4H-carborundum (space group No. 186), F-on-C substitution neighboring a Mg-on-Si substitution, 4H polytype, charge 0, spin 1/2, on the hexagonal site of C and the quasi-cubic site of Si, about C1 symmetry, nucleus: Si with 4 C at 1.88 to 1.89 Å, 2.92 Å from the atom with the most spin by HSE (remark: this charge is never the stable one; the isotropic part lacks core polarization) -> isotropic hyperfine constant a(²⁹Si) -35.7 MHz, axial component b of the ²⁹Si hyperfine tensor (A∥ = a + 2b) -2.46 MHz